According to DFT-PBE, CsRbCd2F6 [Fm-3m] (-1% uniaxial strain along [111]) has a calculated direct band gap of 3.196 eV.